First-principles data

Crystal & Symmetry & Case & Theory & Calculated electronic band gap [eV] \\
\hline
Mn$_{6}$O$_{11}$(OH) & Cc, #9 & - & r²SCAN & 0.15 \\
Sc$_{4}$Pd$_{2}$In$_{5}$ & Pbam, #55 & no spin & r²SCAN & 0.00 \\
MgTeO$_{4}$ & P2$_{1}$/c, #14 & - & HSE06 & 3.30 \\
NiV$_{2}$S$_{4}$ & C2/m, #12 & - & r²SCAN & 0.00 \\